DFT results

| Crystal | Space group | System | Theory | Remark | Result |
|---|---|---|---|---|---|
| CoAl (cobalt monoaluminide) | Pm-3m, #221 | under [110] uniaxial compressive stress | r2SCAN | run without spin, though a magnetic state lies lower at the highest stress | ε_trans (⊥ load, ⊥ [001]) at ε_axial = −0.8% 0.1 %; ε_trans (⊥ load, ⊥ [001]) at ε_axial = −2% 0.1 %; ε_trans (⊥ load, ⊥ [001]) at ε_axial = −4% 0.2 %; ε_trans (⊥ load, ⊥ [001]) at ε_axial = −6% 0.2 %; ε_trans (⊥ load, ⊥ [001]) at ε_axial = −8% 0.2 %; ε_trans (⊥ load, ⊥ [001]) at ε_axial = −10% 0.2 % |
| ZrO2 | P42/nmc | tetragonal structure, in tension along [110], other stresses relaxed | r2SCAN | - | transverse strain perpendicular to the loading direction and to [001] at 1% tensile strain -0.2 %; transverse strain perpendicular to the loading direction and to [001] at 2.5% tensile strain -0.6 % |
| Pd (palladium) | Fm-3m, #225 | under [100] uniaxial tensile stress | r2SCAN | a lower, probably false magnetic state was set aside | lateral strain in the [010] direction at 1% elongation -0.4 %; lateral strain in the [010] direction at 2.5% elongation -1.0 %; lateral strain in the [010] direction at 5% elongation -2.0 % |
| AlN | F-43m | in tension along [100], other stresses relaxed | r2SCAN | - | lateral strain in the [010] direction at 15% elongation -3.6 %; lateral strain in the [010] direction at 17.5% elongation -3.9 %; lateral strain in the [010] direction at 20% elongation -4.2 % |
| TiN (titanium mononitride) | Fm-3m, #225 | ordered alloy with Si substituting for 1 of 8 Ti atoms, neutral Ti7SiN8 cell of symmetry Fm-3m, in tension along [100], other stresses relaxed | r2SCAN | - | lateral strain in the [010] direction at 13.8% elongation -2.0 % |
| BaF2 (barium difluoride) | Fm-3m, #225 | CaF2-type, under uniaxial tensile stress along [111] | r2SCAN | - | transverse strain perpendicular to the loading direction and to [1-10] at 15% tensile strain -3.3 %; transverse strain perpendicular to the loading direction and to [1-10] at 17.5% tensile strain -3.6 %; transverse strain perpendicular to the loading direction and to [1-10] at 20% tensile strain -3.8 % |
| W (wolfram) | Im-3m, #229 | ordered alloy with Ni substituting for 1 of 16 W atoms, uncharged W15Ni ordered cell, symmetry Pm-3m, pulled along [100] under uniaxial stress | r2SCAN | - | lateral strain in the [010] direction at 13.5% elongation -4.3 %; lateral strain in the [010] direction at 15% elongation -4.9 %; lateral strain in the [010] direction at 17.5% elongation -5.9 % |
| Mo5Si3 (pentamolybdenum trisilicide) | I4/mcm, #140 | W5Si3-type, uniaxial tension along [001], other stress components relaxed | r2SCAN | past the first instability in r2SCAN | lateral strain in the [100] direction at 25% elongation -4.8 %; lateral strain in the [100] direction at 27.5% elongation -5.1 %; lateral strain in the [100] direction at 30% elongation -5.4 %; lateral strain in the [100] direction at 32.5% elongation -5.7 %; lateral strain in the [100] direction at 35% elongation -6.0 %; lateral strain in the [100] direction at 37.5% elongation -6.3 % |
| GaSb (gallium(III) antimonide) | F-43m, #216 | uniaxial tension along [111] superimposed on a constant hydrostatic tensile stress of 2 GPa, other stress components relaxed, stress and strain relative to the hydrostatic state | r2SCAN | - | transverse strain perpendicular to the loading direction and to [1-10] at 1% tensile strain -0.1 %; transverse strain perpendicular to the loading direction and to [1-10] at 2.5% tensile strain -0.3 %; transverse strain perpendicular to the loading direction and to [1-10] at 5% tensile strain -0.6 %; transverse strain perpendicular to the loading direction and to [1-10] at 7.5% tensile strain -0.7 %; transverse strain perpendicular to the loading direction and to [1-10] at 10% tensile strain -0.9 %; transverse strain perpendicular to the loading direction and to [1-10] at 12.5% tensile strain -0.9 % |
| Ge (germanium) | Fd-3m, #227 | ordered alloy with Be substituting for 1 of 16 Ge atoms, R3m Ge15Be cell, zero net charge, [111] tensile loading, transverse and shear stresses relaxed | r2SCAN | - | lateral strain in the [1-10] direction at 15% elongation -2.2 %; lateral strain in the [1-10] direction at 17.5% elongation -2.3 %; lateral strain in the [1-10] direction at 20% elongation -2.5 %; lateral strain in the [1-10] direction at 21.1% elongation -2.4 %; lateral strain in the [1-10] direction at 22.5% elongation -2.4 %; lateral strain in the [1-10] direction at 25% elongation -0.1 % |
| RuO2 (ruthenium oxide) | P42/mnm, #136 | rutile-type, tension parallel to [001] (other stress components fully relaxed) | r2SCAN | past the first instability in r2SCAN | lateral strain in the [100] direction at 25% elongation -4.6 % |
| NbN (niobium mononitride) | Fm-3m, #225 | uniaxial tension along [111] superimposed on a constant hydrostatic tensile stress of 2 GPa, other stress components relaxed, stress and strain relative to the hydrostatic state | r2SCAN | in r2SCAN the structure is unstable, or nearly so, even before it's strained | transverse strain perpendicular to the loading direction and to [1-10] at 30% tensile strain -7.7 %; transverse strain perpendicular to the loading direction and to [1-10] at 32.5% tensile strain -8.0 %; transverse strain perpendicular to the loading direction and to [1-10] at 35% tensile strain -8.2 %; transverse strain perpendicular to the loading direction and to [1-10] at 37.5% tensile strain -8.3 %; transverse strain perpendicular to the loading direction and to [1-10] at 40% tensile strain -8.4 %; transverse strain perpendicular to the loading direction and to [1-10] at 42.5% tensile strain -8.4 % |
| PtAl2 (platinum dialuminide) | Fm-3m, #225 | C1 fluorite lattice, compression ∥ [111], all other σ_ij = 0 | r2SCAN | past the first instability in r2SCAN | transverse strain ε_[1-10] under an applied compressive strain of 8% 2.8 %; transverse strain ε_[1-10] under an applied compressive strain of 10% 3.5 %; transverse strain ε_[1-10] under an applied compressive strain of 12% 4.2 %; transverse strain ε_[1-10] under an applied compressive strain of 14% 4.9 %; transverse strain ε_[1-10] under an applied compressive strain of 16% 5.6 %; transverse strain ε_[1-10] under an applied compressive strain of 18% 6.3 % |
| SiO2 (silicon dioxide) | P41212, #92 | α-cristobalite structure, tension along [110] under uniaxial stress | r2SCAN | past the first instability in r2SCAN | lateral strain in the [001] direction at 14.7% elongation 3.5 % |
| Al3Sc (scandium trialuminide) | Pm-3m, #221 | L1₂ structure, superimposed hydrostatic tension of 2 GPa, [100] tension, other stresses relaxed, stress and strain relative to the dilated cell | r2SCAN | past the first instability in r2SCAN | transverse strain perpendicular to the loading direction and to [010] at 27.5% tensile strain -2.9 %; transverse strain perpendicular to the loading direction and to [010] at 30% tensile strain -3.0 %; transverse strain perpendicular to the loading direction and to [010] at 32.5% tensile strain -3.2 %; transverse strain perpendicular to the loading direction and to [010] at 35% tensile strain -3.5 % |
| InP (indium(III) phosphide) | F-43m, #216 | ordered alloy with B substituting for 1 of 8 In atoms, F-43m In7BP8 cell, zero net charge, [111] tensile loading, transverse and shear stresses relaxed | r2SCAN | the structure may change to another form before the highest stress | lateral strain in the [1-10] direction at 20.3% elongation -2.2 %; lateral strain in the [1-10] direction at 21.4% elongation -2.2 %; lateral strain in the [1-10] direction at 22.8% elongation -2.2 %; lateral strain in the [1-10] direction at 25.3% elongation -2.1 % |
| Mo (molybdenum) | Im-3m, #229 | ordered alloy with Ru substituting for 1 of 16 Mo atoms, uncharged Mo15Ru ordered cell, symmetry Pm-3m, pulled along [100] under uniaxial stress | r2SCAN | - | lateral strain in the [010] direction at 12.5% elongation -3.5 %; lateral strain in the [010] direction at 13.8% elongation -4.0 %; lateral strain in the [010] direction at 15% elongation -4.5 % |
| VC (vanadium monocarbide) | Fm-3m, #225 | under [111] uniaxial tensile stress | r2SCAN | run without spin, though a magnetic state lies lower at the highest stress; past the first instability in r2SCAN | transverse strain perpendicular to the loading direction and to [1-10] at 25% tensile strain -5.0 %; transverse strain perpendicular to the loading direction and to [1-10] at 27.5% tensile strain -5.6 %; transverse strain perpendicular to the loading direction and to [1-10] at 30% tensile strain -6.1 %; transverse strain perpendicular to the loading direction and to [1-10] at 32.5% tensile strain -6.7 %; transverse strain perpendicular to the loading direction and to [1-10] at 35% tensile strain -7.5 %; transverse strain perpendicular to the loading direction and to [1-10] at 37.5% tensile strain -8.2 % |
| Ti2N | P42/mnm | anti-rutile-type structure, in tension along [001], other stresses relaxed | r2SCAN | - | lateral strain in the [100] direction at 30% elongation -5.7 %; lateral strain in the [100] direction at 32.5% elongation -6.2 %; lateral strain in the [100] direction at 35% elongation -6.6 % |
| TaN | P-6m2 | WC-type structure, in tension along [2-1-13], other stresses relaxed | r2SCAN | - | lateral strain in the [01-10] direction at 1% elongation -0.2 %; lateral strain in the [01-10] direction at 2.5% elongation -0.5 %; lateral strain in the [01-10] direction at 5% elongation -0.9 %; lateral strain in the [01-10] direction at 7.5% elongation -1.3 %; lateral strain in the [01-10] direction at 10% elongation -1.7 %; lateral strain in the [01-10] direction at 12.5% elongation -2.0 % |